1. monoclinic InGaZnO4 (IGZO) in P2/m, no. 10, O self-interstitial (O_i), Ga and Zn ordered in rows, charge +1, spin 1/2, about Cs symmetry, nucleus: O with 1 O at 1.31 Å, 1 Ga at 2.04 Å and 1 In at 2.31 Å, part of the defect and with the most spin: PBEsol on HSE06 geometries (remark: the state is in doubt) isotropic ¹⁷O hyperfine coupling a -17.0 MHz, axial ¹⁷O hyperfine coupling b (A∥ = a + 2b) -67.7 MHz, net spin on the atom (in its Voronoi cell) 0.405 electrons
2. AlH3(N(CH3)3) on the Al-terminated RuAl(100) surface: rev-vdW-DF2 zero-point energy change on adsorption 0.08 eV, net Bader charge on the adsorbate -0.58 e, work function change on adsorption (one adsorbate per 1.07 nm²) -1.03 eV, highest harmonic wavenumber of the adsorbate 3048 cm-1
3. reaction MoH(EtCp)* → Mo(EtCp)* + H* on Mo(110): rev-vdW-DF2 (remark: this method puts whole depositions too far uphill) reaction energy (each species adsorbed separately) 0.06 eV
4. aluminum vacancy on the aluminum/zirconium-terminated (10-11) face of Zr4Al3 in the P6/mmm structure, top atoms rearranged into the most stable geometry found in the bulk-terminated surface cell: DFT (PBEsol) (remark: not checked against measurements) effective formation energy (against the bulk, stoichiometric crystal at 300 °C) 1.03 eV